At the PBE0-D3(BJ)/SMD//B3LYP-D4 level, the attack of OH⁻(aq) that breaks the Zr–O bond of ZrF3-OSi(OH)3 (a cluster representing zirconium silicate) (3 additional explicit water molecules, 1 M etchant, hydrolysis) (remark: this method missed its lab check; the metal has fewer neighbors than in many solids, so may react far more easily than its film; the metal may hold too few waters; ωB97M-V's barriers on metals are below measured ones; forms with a further bridge, which can be much lower, were left out) shows a Δ‡G at 25 °C (greatest increase from the reactants or any preceding local minimum) of 40.0 kJ/mol and a per-bond log10 TST rate (rate in s⁻¹) for 1 M etchant at T = 25 °C of 5.8. According to HSE06 ΔSCF on r²SCAN+rVV10 geometries, a Zn atom (bonded to 2 C, and to N of the surface) of intact adsorbed ZnEt2 on NH2- and NH-covered beta-phase Si3N4(10-10) (4.5 and 4.5 per nm², respectively) (areal coverage of 0.76 per square nanometer) (remark: not checked against measurements) has a core-level Zn 2p3/2 binding-energy shift relative to Zn bonded to 2 C in gaseous ZnEt2 of -2.76 eV. According to LAK on r²SCAN geometries, an In atom (with a share of the trapped electrons; neighbours O at 2.11, 2.19, 2.24 and 2.30 Å; nearest metal Ga at 2.62 Å; 3.51 Å from the defect) at an O vacancy holding one H (charge -1; as H on metal; the missing O was bonded to 3 Ga; nearest metals Ga at 1.9 Å, Ga at 2.1 Å, Ga at 2.2 Å, Ga at 3.2 Å and Ga at 3.3 Å) in amorphous In-Ga oxide (In:Ga = 1:5) (remark: such values missed their lab check, which had only other elements; a learned potential made the glass; metals trap two of the electrons, and in HSE06 such forms are almost never as stable as charge +1) has a ¹¹⁵In NMR quadrupolar coupling parameter C_Q of 345 MHz and an EFG tensor asymmetry of 0.38. According to r²SCAN+rVV10, an O atom (in HO3Ru; bonded to Ru) of reacted RuO4 (split into GeHO3Ru (with GeH from the slab, on Ge) and O (on Ge)) on Ge(100)-(2×1):H with H–Ge–Ge–H dimers (areal coverage of 0.78 per square nanometer) (remark: other products may be lower) has an O-Ru bond distance of 1.66 Å and a height relative to the topmost heavy atom of the surface before adsorption of 0.3 Å. At the DFT-r2SCAN level, a Si vacancy with added H near the interface of SiO2 on the polar faces of 4H-SiC (0.7 Å into the 4H-SiC from interface 1, the Si face, (0001), of 4H-SiC against SiO2) (remark: one site in one model; a metastable level in HSE06; the passivant doesn't stay bonded at the defect; the defect moves or rebonds away from this site; includes a wider rearrangement of the stack; its depth differs with its charge; the same calculation in HSE06 missed its lab check) shows a thermodynamic transition level ε(+3/+2) relative to the 4H-SiC valence band maximum of 0.74 eV. According to r²SCAN on HSE06 geometries, C_N–Si_B in h-BN (P63/mmc) (at the measured lattice, charge +1, spin 1/2, about Cs symmetry, nucleus: Si with 3 N at 1.67 to 1.94 Å and 1 C at 1.74 Å, part of the defect, 1.74 Å from the atom with the most spin) has a N↑ − N↓ in the atom's Voronoi cell of 0.021 electrons. According to TASK, a missing Si atom close to the HfO2/Si(001) heterointerface (4.6 Å into the Si from interface 2, the lower (001) face of Si against HfO2, at a site bonded to 4 Si) (remark: one site in one model; a nearby site is lower; a lower state of another sort isn't counted; the defect moves or rebonds away from this site; not converged with the cell's size; the same calculation in HSE06 missed its lab check) has a 0/-1 CTL with respect to the VBM of Si of 0.81 eV and a -1/-2 CTL with respect to the VBM of Si of 0.90 eV. According to RPBE at r²SCAN's lattice, C on Al's site next to F on O's site in alpha-Al2O3 (R-3c) (charge +3, C1 symmetry, local vibrational mode: the 2nd highest of 3) (remark: its lab check passed, but had no case like this) has a harmonic frequency ω of 1366 1/cm. At the DD-PBE0 on HSE06 geometries level, Sn_Si–Zr_Si in low quartz (SiO2) (charge +1, spin 1/2, about C1 symmetry, nucleus: Si with 4 O at 1.60 to 1.61 Å, 3.38 Å from the atom with the most spin) shows a N↑ − N↓ in the atom's Voronoi cell of 0.000 electrons. According to LC-ωPBE-D3(BJ)/SMD//B3LYP-D4, the aqueous cleavage of the Si-N bond of SiF3-NHSiH3 (a cluster model of silicon nitride) by water (2 further explicit waters, in pure water, associative path) (remark: this method missed its lab check; no saddle was found, so a constrained structure stands in for it) has a ΔG(TS5, Si-N breaking) at 25 °C relative to separated reactants of -3.3 kJ/mol. At the ωB97M-V/SMD//B3LYP-D4 level, the aqueous cleavage of the Ge-Si bond of GeH2(OH)-SiH3 (a cluster model of SiGe) by NH2O⁻ (3 further explicit waters, etchant at 1 mol/L, associative path) (remark: this method missed its lab check) shows a ΔG_RC relative to isolated reactants (T = 25 °C) of 10.2 kJ/mol, an activation free energy ΔG‡ from the isolated reactants to TS1 at 25 °C (H transfer with formation of the Ge-O bond) of 21.7 kJ/mol, a Gibbs free energy of the first intermediate (adduct) relative to the separated reactants at 25 °C of 5.4 kJ/mol, a ΔG(isolated reactants → transition state 2) for cleavage of the Ge–Si bond at 25 °C of 80.1 kJ/mol, a G_rel of intermediate 2 after bond scission and attachment of a new group to the center (25 °C, reference: separated reactants) of 68.9 kJ/mol and a Gibbs free energy of TS3 (H transfer) relative to the separated reactants at 25 °C of 81.1 kJ/mol. According to binary-encounter-Bethe (BEB) theory on G0W0 levels//ωB97X-D3(BJ), gaseous MoHCl3 (name: trichlorohydridomolybdenum) (remark: not checked against measurements) has an electron-impact ionisation rate coefficient for Maxwellian electrons at kT = 2 eV of 3.3e-16 m³/s, an electron-impact ionisation rate coefficient for Maxwellian electrons at kT = 3 eV of 3e-15 m³/s, an electron-impact ionisation rate coefficient for Maxwellian electrons at kT = 5 eV of 2.1e-14 m³/s and an electron-impact ionisation rate coefficient for Maxwellian electrons at kT = 10 eV of 1.1e-13 m³/s. At the BEEF-vdW on rev-vdW-DF2 geometries level, an ordered monolayer of the thiol C2H6S (R-SH → RS* + ½ H2, R = ethyl) on clean aluminum (111) surface (molecular coverage 3.63 nm⁻², 1 per periodic cell) (remark: not checked against measurements) shows a WF of the uncoated surface of 4.29 eV. According to r²SCAN+rVV10, a surface Co atom (bonded to 9 Co, and to F of the adsorbate; level with the adsorbate-free surface's top heavy atom; one of 6 alike) beside reacted SF4 (split into F2S (on Co) and 2 × F (on Co)) on bare Co(0001) surface (areal coverage of 1.19 per square nanometer) (remark: other products may be lower) has a minimum bond distance r_min(Co–Co) of 2.41 Å, an upper end of the Co–Co bond-length range of 2.55 Å and an interatomic distance of the Co-F bond (substrate to adsorbate) of 2.03 Å. According to HSE06 on r²SCAN geometries, an O atom (bonded to 3 Ga at 1.85 to 1.94 Å) in amorphous Ga2O3 (defect-free, quenched sample 8) (remark: such values missed their lab check; a learned potential made the glass) has a ¹⁷O NMR quadrupolar coupling parameter C_Q of 5.35 MHz. According to r²SCAN+rVV10//rev-vdW-DF2, the dissociation of adsorbed CH3CH2OH into adsorbed CH2CH2OH and H on Rh(111) with 1.9 preadsorbed Cp ligands per nm² (1.57 nm² surface supercell) (remark: not checked against measurements; the slab's lower magnetic state isn't used) has a reaction energy with each species adsorbed separately of -0.12 eV.